DFT results

We ran GGA-PBEsol on ordered Si0.5Ge0.5 (Cm, monoclinic) (uniaxial strain ε = +2.4% along [010]) and found that its ΔE vs. the undeformed cell is 5.261 meV per atom and its σ (uniaxial, tension positive) is 3.238 GPa.
We ran rev-vdW-DF2 on h-BN (uniaxial strain ε = -1% along [11-20]) and found that its average transverse strain is 0.070 %.